compound, functional, remark, log10 of the rate constant for desorption in s⁻¹ at 200 °C, log10 of the rate constant for desorption in s⁻¹ at 300 °C, log10 of the rate constant for desorption in s⁻¹ at 400 °C
CH3NCH2 adsorbed on the Mo(321) surface, detailed balance with unit sticking on rev-vdW-DF2, this method missed its lab check on binding energies, -10.4, -5.5, -2.2